{"formula": "ScRhGe2", "sg": "Pbam", "case": "wavelength: 800, thickness: 10", "xc": "r2SCAN, from the optical spectrum", "plasma energy of the free electrons [eV]": 1.73}
{"formula": "CaPtSn", "sg": "F-43m, no. 216", "xc": "r2SCAN, from the optical spectrum", "plasma energy of the free electrons [eV]": 5.18}
{"formula": "LiCaAl", "sg": "Pnma, no. 62", "case": "wavelength: 350, thickness: 10", "xc": "PBEsol, from the optical spectrum", "plasma energy of the free electrons [eV]": 2.39}
{"formula": "Li2InGa2", "sg": "R-3m, no. 166", "case": "wavelength: 250, thickness: 10", "xc": "PBE, from the optical spectrum", "plasma energy of the free electrons [eV]": 5.52}